[DFT-r2SCAN] hauerite (manganese disulfide): bulk modulus B0 = 66 GPa [lab value: bulk modulus 76 GPa (hauerite, powder, isothermal, static compression)]